the TS for N penetration into the Ni/Si-terminated NiSi(010) surface (axes b < a < c, the most weakly bound atom of an adsorbed layer of 5.2 N atoms/nm² (3 per cell), with the others left on the surface, between its most stable site up to 2.15 Å deep and that 2.15 to 4.3 Å deep) was studied in rev-vdW-DF2, where its N vibrational frequency (lower of two transverse modes, frozen lattice) equals 540 cm^-1 and its larger of the two nitrogen normal-mode frequencies transverse to the reaction path with the host immobilized equals 711 cm^-1.